Compound	Case	Functional	Calculated Eg^dir [eV]	Strain-induced change in total energy [meV per atom]	Shear stress component [GPa]
3R-CuInO2	+3.6% shear strain between [11-20] and [1-100]	DFT-HSE06	2.626	3.152	2.044